DFT results

[DFT-PBEsol] monoclinic CdMnS2 (Cm, no. 8): minimum Cd–neighbor distance d_min = 2.520 angstrom